HfMn2Si2 [I4/mmm] by r²SCAN → magnitude of the Mn spin magnetic moment with spin-orbit coupling 2.29 μB, net spin magnetisation including spin-orbit coupling 4.45 μB per formula unit
NaPuBr₄ [C2/m, No. 12] by r²SCAN+rVV10 → magnitude of the Pu spin magnetic moment with spin-orbit coupling 4.61 μB
ordered FeTe₀.₇₅Se₀.₂₅ [P1, No. 1] by r²SCAN+rVV10 → magnitude of the Fe spin magnetic moment with spin-orbit coupling 3.02 μB
RbMnPuCl6 [P-31c] by r²SCAN+U+rVV10 → magnitude of the Mn spin magnetic moment with spin-orbit coupling 4.50 μB, magnitude of the Pu spin magnetic moment with spin-orbit coupling 4.54 μB, net spin magnetisation including spin-orbit coupling 0.14 μB per formula unit
CmBrCl₂ [Pm, No. 6] by r²SCAN+rVV10 → magnitude of the Cm spin magnetic moment with spin-orbit coupling 6.60 μB
Cr₂CoIr₅ [Amm2, No. 38] by r²SCAN → magnitude of the Cr spin magnetic moment with spin-orbit coupling 2.26 μB, magnitude of the Co spin magnetic moment with spin-orbit coupling 1.92 μB, magnitude of the Ir spin magnetic moment with spin-orbit coupling 0.39 μB, net spin magnetisation including spin-orbit coupling 0.84 μB per formula unit
ordered TiPtIn₀.₅Al₀.₅ [P6̄m2, No. 187] by r²SCAN → magnitude of the Ti spin magnetic moment with spin-orbit coupling 0.49 μB
Cs₄ReO₅ [I4, No. 79] by r²SCAN+rVV10 → magnitude of the Re spin magnetic moment with spin-orbit coupling 0.32 μB, net spin magnetisation including spin-orbit coupling 0.96 μB per formula unit
Ra2LuCmO6 [Fm-3m] by r²SCAN → magnitude of the Cm spin magnetic moment with spin-orbit coupling 4.95 μB, net spin magnetisation including spin-orbit coupling 4.85 μB per formula unit
RbUS₄ [C2/c, No. 15] by r²SCAN+rVV10 → magnitude of the U spin magnetic moment with spin-orbit coupling 1.08 μB
PdAuV2S4 [P-3m1] by r²SCAN → magnitude of the V spin magnetic moment with spin-orbit coupling 0.45 μB, net spin magnetisation including spin-orbit coupling 0.00 μB per formula unit
Fr2KMoF6 [Fm-3m] by r²SCAN+U → magnitude of the Mo spin magnetic moment with spin-orbit coupling 1.75 μB, net spin magnetisation including spin-orbit coupling 3.00 μB per formula unit